Computed values

MgCd3STe3 [P3m1] by r2SCAN+D4+SOC -> calculated band gap 1.1 eV
(010)-oriented Ge4S2SeTe surface [#11], 3.9 Å thick by HSE06 hybrid DFT -> calculated band gap 1.3 eV
SrPb2Te2Se [#12] by HISS -> calculated band gap 1.9 eV
(010)-oriented Ni8ZnSi2 surface [#71], 9.3 Å thick by r2SCAN meta-GGA -> calculated band gap 0.0 eV
(100)-oriented Pb4SnSSe4 surface [#87], 19.1 Å thick by r2SCAN meta-GGA -> calculated band gap 1.0 eV
ZrNbTe4 [#12], atomically thin sheet, layer number N = 1 by r2SCAN meta-GGA -> calculated band gap 0.0 eV
WMoVSe6 [#8], atomically thin sheet, 2-layer by BEEF-vdW -> calculated band gap 0.0 eV
Ta2CrS6 [#162] by HSE06+D3(BJ) -> calculated band gap 0.0 eV
(11-20)-oriented Mo3MnGa2C2 surface [#156], 4.5 Å thick by HSE06 hybrid DFT -> calculated band gap 0.0 eV
(110)-oriented LaSc2Al3 surface [#123], 9.8 Å thick by HSE12s+SOC -> calculated band gap 0.0 eV
Ti3Ir2CuGaAl2 [#38] by HSE12s -> calculated band gap 0.0 eV
Mo3CoNi2Si3 [#44] by HSE12 -> calculated band gap 0.0 eV